{"formula": "Sr₂NiAgAs₂", "sg": "P6̄m2", "xc": "r2SCAN meta-GGA", "electrons per atom (filled shells, Ni 3d)": 9.0, "band centre from the Fermi level (filled shells, Ni 3d) [eV]": -1.01, "electrons per atom (filled shells, Ag 4d)": 9.8, "band centre from the Fermi level (filled shells, Ag 4d) [eV]": -5.33, "electrons per atom (filled shells, As 4s)": 1.7, "band centre from the Fermi level (filled shells, As 4s) [eV]": -10.86}
{"formula": "RbIn₂UBr₈", "sg": "P2/m", "xc": "r2SCAN+rVV10", "electrons per atom (filled shells, Rb 4p)": 6.0, "band centre from the Fermi level (filled shells, Rb 4p) [eV]": -10.69, "electrons per atom (filled shells, In 5s)": 1.6, "band centre from the Fermi level (filled shells, In 5s) [eV]": -3.28, "electrons per atom (filled shells, In 5p)": 1.0, "electrons per atom (filled shells, U 6d)": 2.2}